| formula | space group | system | method | remark | lowest optical phonon at the zone centre (negative if imaginary) [cm⁻¹] |
|---|---|---|---|---|---|
| Sn<sub>3</sub>N<sub>4</sub> | #159 | - | GGA-PBEsol | - | 57.94 |
| Mg3VN3 | Cmcm | - | PET-OMAD-S (machine-learned potential) | - | 56.36 |
| Al<sub>2</sub>NP | #156 | under uniaxial strain of +2.4% in the [1-100] direction | GGA-PBEsol | doubtful: the k-mesh, or the interpolation on it, may be too coarse | 143.9 |
| MnFe<sub>2</sub>Ni<sub>9</sub> | #65 | - | MACE-MPA-0 (machine-learned potential) | - | 114.2 |
| HgIn2Se4 | I-4 | - | r²SCAN | - | 42.77 |
| AlN | - | -0.5% isotropic strain within the (0001) plane | MACE-MPA-0 (machine-learned potential) | - | 221.6 |
| Hf<sub>3</sub>InN<sub>4</sub> | #221 | - | GGA-PBE | - | 118.5 |
| Ga<sub>6</sub>As<sub>2</sub>PSb<sub>3</sub> | #157 | constrained to the Al<sub>6</sub>As<sub>2</sub>PSb<sub>3</sub> lattice | GGA-PBE | - | 47.00 |